Relaxed structures from a DFT study of atomic Ir adsorbed on Si-terminated IrSi(011) (axes b < a < c) precovered with 16.5 Si per nm²

They can include metastable forms and reference structures, such as a clean host or a free molecule. Learned potentials proposed many of the starting structures, and made any amorphous part.

A slab (Ir49Si74), relaxed in rev-vdW-DF2 with the first 48 atoms held:
123
Lattice="13.176 0 0 -5.5698 11.9409 0 0 0 25" pbc="T T F"
Si 6.923 2.416 6
Si -0.296 2.818 6
Si 2.237 5.401 6
Si 8.194 5.803 6
Si -2.449 8.386 6
Si 3.507 8.788 6
Si 6.04 11.371 6
Si -1.179 11.774 6
Ir 0.398 0.6 6.788
Ir 4.62 2.107 6.788
Ir 8.888 3.585 6.788
Ir -0.066 5.092 6.788
Ir 4.201 6.571 6.788
Ir 8.423 8.078 6.788
Ir -0.485 9.556 6.788
Ir 3.737 11.063 6.788
Ir 6.696 0.194 7.05
Ir 10.963 1.672 7.05
Ir 2.009 3.179 7.05
Ir 6.277 4.657 7.05
Ir -2.677 6.164 7.05
Ir 1.59 7.643 7.05
Ir 5.812 9.15 7.05
Ir -3.096 10.628 7.05
Si 2.703 0.961 7.837
Si 8.66 1.364 7.837
Si 11.193 3.947 7.837
Si 3.973 4.349 7.837
Si 6.506 6.932 7.837
Si -0.713 7.334 7.837
Si 1.82 9.917 7.837
Si 7.777 10.319 7.837
Si 12.434 0.724 8.916
Si 5.215 1.126 8.916
Si 7.747 3.709 8.916
Si 0.528 4.111 8.916
Si 3.061 6.694 8.916
Si 9.018 7.096 8.916
Si -1.625 9.68 8.916
Si 4.331 10.082 8.916
Ir 10.131 0.415 9.704
Ir 1.222 1.894 9.704
Ir 5.444 3.401 9.704
Ir 9.712 4.879 9.704
Ir 0.758 6.386 9.704
Ir 5.025 7.864 9.704
Ir -3.929 9.371 9.704
Ir 0.339 10.849 9.704
Ir 3.329 0.022 9.992
Ir 7.534 1.507 9.996
Ir -1.35 3.002 9.998
Ir 2.832 4.498 9.966
Ir 7.106 5.971 9.99
Ir -1.84 7.473 9.957
Ir 2.44 8.97 10.033
Ir 6.63 10.44 9.973
Si 3.479 2.316 10.698
Si 9.55 2.648 10.677
Si -1.172 5.276 10.727
Si 0.151 8.609 10.735
Si 2.614 11.242 10.747
Si -4.554 11.615 10.662
Si 4.805 5.645 10.769
Si 7.295 8.234 10.763
Si 0.126 2.018 11.833
Si 6.021 2.372 11.813
Si 8.557 4.974 11.819
Si 1.369 5.439 11.85
Si -3.331 8.372 11.785
Si -0.763 10.959 11.819
Si 5.141 11.37 11.824
Si 3.899 7.987 11.86
Ir -3.074 10.667 12.548
Ir 6.277 4.66 12.635
Ir -2.674 6.155 12.59
Ir 6.717 0.195 12.684
Ir 11.021 1.701 12.651
Ir 8.296 2.671 12.702
Ir 2.027 3.229 12.709
Ir 1.567 7.691 12.745
Ir 5.861 9.179 12.749
Ir 7.446 11.665 12.726
Ir 4.062 1.22 12.758
Ir -0.609 4.234 12.849
Ir -1.086 8.698 12.817
Ir 3.645 5.778 12.942
Ir 7.938 7.247 12.938
Ir 3.187 10.197 12.923
Si 9.067 0.577 13.609
Si 1.788 0.892 13.56
Si 4.392 3.467 13.576
Si 10.263 3.878 13.572
Si -0.334 6.491 13.618
Si 8.272 9.531 13.586
Si 0.859 9.896 13.627
Si 5.713 6.832 13.682
Si 4.419 9.116 14.745
Si -2.302 10.034 14.674
Si 11.652 0.897 14.849
Si 9.462 6.232 14.815
Si 0.917 3.268 14.935
Si 6.41 4.194 15.046
Si 6.302 10.497 14.969
Si 6.352 0.166 15.059
Si 2.805 4.594 15.078
Si -2 7.76 15.098
Si 3.947 1.197 15.172
Si 8.359 2.797 15.17
Si 3.677 6.877 15.239
Si 1.45 7.681 15.2
Si -0.955 4.516 15.375
Si 7.635 7.455 15.544
Si 2.919 10.804 15.572
Si 0.784 1.052 15.728
Si 8.221 9.693 16.002
Si 9.514 0.902 16.08
Si 9.964 4.31 16.081
Si 4.447 3.289 16.186
Si 5.782 6.219 16.242
Si 0.815 9.819 16.175
Si -0.343 6.606 16.299
Ir -1.197 11.185 16.277
Si -3.48 11.343 17.01

A slab (Ir49Si74), relaxed in rev-vdW-DF2 with the first 48 atoms held:
123
Lattice="13.176 0 0 -5.5698 11.9409 0 0 0 25" pbc="T T F"
Si 6.923 2.416 6
Si -0.296 2.818 6
Si 2.237 5.401 6
Si 8.194 5.803 6
Si -2.449 8.386 6
Si 3.507 8.788 6
Si 6.04 11.371 6
Si -1.179 11.774 6
Ir 0.398 0.6 6.788
Ir 4.62 2.107 6.788
Ir 8.888 3.585 6.788
Ir -0.066 5.092 6.788
Ir 4.201 6.571 6.788
Ir 8.423 8.078 6.788
Ir -0.485 9.556 6.788
Ir 3.737 11.063 6.788
Ir 6.696 0.194 7.05
Ir 10.963 1.672 7.05
Ir 2.009 3.179 7.05
Ir 6.277 4.657 7.05
Ir -2.677 6.164 7.05
Ir 1.59 7.643 7.05
Ir 5.812 9.15 7.05
Ir -3.096 10.628 7.05
Si 2.703 0.961 7.837
Si 8.66 1.364 7.837
Si 11.193 3.947 7.837
Si 3.973 4.349 7.837
Si 6.506 6.932 7.837
Si -0.713 7.334 7.837
Si 1.82 9.917 7.837
Si 7.777 10.319 7.837
Si 12.434 0.724 8.916
Si 5.215 1.126 8.916
Si 7.747 3.709 8.916
Si 0.528 4.111 8.916
Si 3.061 6.694 8.916
Si 9.018 7.096 8.916
Si -1.625 9.68 8.916
Si 4.331 10.082 8.916
Ir 10.131 0.415 9.704
Ir 1.222 1.894 9.704
Ir 5.444 3.401 9.704
Ir 9.712 4.879 9.704
Ir 0.758 6.386 9.704
Ir 5.025 7.864 9.704
Ir -3.929 9.371 9.704
Ir 0.339 10.849 9.704
Ir 2.428 8.95 9.898
Ir 3.318 0.003 10.033
Ir 7.534 1.5 10.012
Ir -1.363 2.98 9.995
Ir 2.842 4.479 9.973
Ir 7.116 5.97 10.005
Ir -1.853 7.482 9.966
Ir 6.633 10.466 9.968
Si 0.126 8.654 10.63
Si 3.509 2.286 10.715
Si 9.537 2.639 10.694
Si -1.203 5.276 10.688
Si 4.812 5.635 10.739
Si 7.294 8.27 10.679
Si 2.627 11.207 10.745
Si -4.542 11.589 10.726
Si 0.082 1.958 11.829
Si 8.555 4.963 11.845
Si 1.344 5.306 11.783
Si 3.884 7.96 11.793
Si -3.356 8.381 11.825
Si 5.12 11.384 11.833
Si 6.018 2.352 11.857
Si -0.801 10.924 11.884
Ir 1.551 7.627 12.33
Ir 6.248 4.645 12.612
Ir -2.685 6.166 12.629
Ir 5.789 9.128 12.644
Ir 6.714 0.155 12.681
Ir 10.997 1.693 12.731
Ir 8.295 2.672 12.737
Ir 2.014 3.148 12.673
Ir -0.614 4.185 12.732
Ir 7.842 7.177 12.727
Ir -1.062 8.632 12.742
Ir -3.104 10.602 12.704
Ir 4.057 1.189 12.792
Ir 3.207 10.168 12.849
Ir 7.427 11.644 12.794
Ir 3.584 5.71 12.871
Si -0.31 6.484 13.504
Si 4.355 3.512 13.634
Si 10.287 3.924 13.553
Si 5.578 6.873 13.625
Si 8.142 9.435 13.589
Si 9.002 0.505 13.654
Si 1.733 0.915 13.667
Si 0.935 9.759 13.654
Si 2.165 7.017 14.525
Si 4.691 9.429 14.724
Si 11.891 1.022 14.852
Si 6.273 0.034 15.047
Si 1.383 3.534 14.958
Si 6.566 4.418 15.019
Si 10.123 6.506 15.011
Si -2.914 10.13 15.04
Si 6.584 10.662 15.144
Si 4.457 1.439 15.218
Si 8.559 3.125 15.169
Si -0.718 4.527 15.195
Si 7.991 7.413 15.24
Si -1.413 8.297 15.217
Si 3.144 5.002 15.53
Ir 2.686 8.982 15.696
Si 5.958 6.544 15.945
Si 2.622 0.295 16.011
Si 9.705 1.174 15.966
Si 0.183 6.564 15.997
Si 0.704 1.608 16.078
Si 0.403 9.824 16.119
Si 2.728 11.328 16.149
Si 4.824 3.464 16.243
Si 10.315 4.457 16.176
Si 8.307 9.488 16.216
Si 3.717 7.152 16.777

A slab (Ir48Si74), relaxed in rev-vdW-DF2 with the first 48 atoms held:
122
Lattice="13.176 0 0 -5.5698 11.9409 0 0 0 25" pbc="T T F"
Si 6.923 2.416 6
Si -0.296 2.818 6
Si 2.237 5.401 6
Si 8.194 5.803 6
Si -2.449 8.386 6
Si 3.507 8.788 6
Si 6.04 11.371 6
Si -1.179 11.774 6
Ir 0.398 0.6 6.788
Ir 4.62 2.107 6.788
Ir 8.888 3.585 6.788
Ir -0.066 5.092 6.788
Ir 4.201 6.571 6.788
Ir 8.423 8.078 6.788
Ir -0.485 9.556 6.788
Ir 3.737 11.063 6.788
Ir 6.696 0.194 7.05
Ir 10.963 1.672 7.05
Ir 2.009 3.179 7.05
Ir 6.277 4.657 7.05
Ir -2.677 6.164 7.05
Ir 1.59 7.643 7.05
Ir 5.812 9.15 7.05
Ir -3.096 10.628 7.05
Si 2.703 0.961 7.837
Si 8.66 1.364 7.837
Si 11.193 3.947 7.837
Si 3.973 4.349 7.837
Si 6.506 6.932 7.837
Si -0.713 7.334 7.837
Si 1.82 9.917 7.837
Si 7.777 10.319 7.837
Si 12.434 0.724 8.916
Si 5.215 1.126 8.916
Si 7.747 3.709 8.916
Si 0.528 4.111 8.916
Si 3.061 6.694 8.916
Si 9.018 7.096 8.916
Si -1.625 9.68 8.916
Si 4.331 10.082 8.916
Ir 10.131 0.415 9.704
Ir 1.222 1.894 9.704
Ir 5.444 3.401 9.704
Ir 9.712 4.879 9.704
Ir 0.758 6.386 9.704
Ir 5.025 7.864 9.704
Ir -3.929 9.371 9.704
Ir 0.339 10.849 9.704
Ir 3.314 0.005 10.03
Ir 7.534 1.51 9.989
Ir -1.356 2.994 9.988
Ir 2.829 4.487 9.961
Ir 7.121 5.978 9.995
Ir -1.845 7.481 9.966
Ir 2.438 8.959 9.974
Ir 6.627 10.455 9.962
Si 3.487 2.29 10.718
Si 9.542 2.648 10.678
Si -1.182 5.267 10.726
Si 4.824 5.637 10.692
Si 7.279 8.267 10.716
Si 0.163 8.616 10.684
Si 2.623 11.224 10.73
Si -4.554 11.592 10.732
Si 0.092 1.987 11.83
Si 6.003 2.362 11.82
Si 8.554 4.968 11.829
Si 1.334 5.395 11.819
Si 3.885 7.966 11.831
Si -3.368 8.383 11.815
Si 5.126 11.38 11.832
Si -0.837 10.9 11.854
Ir 6.675 0.171 12.59
Ir 6.267 4.65 12.581
Ir -2.704 6.137 12.584
Ir 1.608 7.677 12.629
Ir 10.99 1.73 12.652
Ir 8.267 2.675 12.707
Ir 2.008 3.167 12.66
Ir 3.611 5.691 12.741
Ir -1.116 8.616 12.707
Ir 5.784 9.155 12.713
Ir -3.115 10.634 12.705
Ir 4.047 1.208 12.819
Ir 7.86 7.211 12.781
Ir 7.407 11.671 12.789
Ir -0.6 4.236 12.857
Ir 3.171 10.216 12.895
Si 9.005 0.578 13.57
Si 4.381 3.511 13.562
Si 10.258 3.917 13.578
Si -0.317 6.524 13.571
Si 5.563 6.84 13.576
Si 8.16 9.463 13.602
Si 0.837 9.803 13.646
Si 1.739 0.904 13.67
Si 11.544 0.937 14.842
Si 0.968 3.419 14.844
Si 4.524 9.239 14.849
Si 5.99 0.184 14.853
Si 9.831 6.48 14.897
Si 2.14 7.069 14.917
Si 6.46 4.389 15.015
Si 2.824 4.809 15.047
Si 6.416 10.564 14.992
Si -1.688 8.197 15.121
Si -2.947 10.181 15.079
Si 8.409 2.976 15.163
Si 4.214 1.578 15.29
Si 7.78 7.474 15.329
Si -0.875 4.709 15.399
Si 2.819 10.807 15.42
Si 0.473 1.433 15.899
Si 5.765 6.53 15.901
Si 9.407 0.924 16.039
Si 10.067 4.461 16.116
Si -0.006 6.816 16.092
Si 0.599 10.141 16.059
Si 2.477 0.309 16.157
Si 4.54 3.657 16.222
Si 8.185 9.583 16.196
Si 3.778 7.817 16.567
